Computed values

[MACE-MPA-0 (machine-learned potential)] NbO4Ti (space group R-3m) (remark: without LO-TO splitting): top zone-centre optical mode = 490 cm^-1
[vdW-DF-cx] Cs2FI (space group R-3m) (remark: without LO-TO splitting): top zone-centre optical mode = 156 cm^-1